Computed values

| Formula | Symmetry | Functional | Shortest Ge–S bond length [Å] | Shortest Y–S bond length [Å] | Shortest In–S bond length [Å] |
|---|---|---|---|---|---|
| YInGeS4 | P21 | r2SCAN+rVV10 | 2.20 | 2.78 | 3.00 |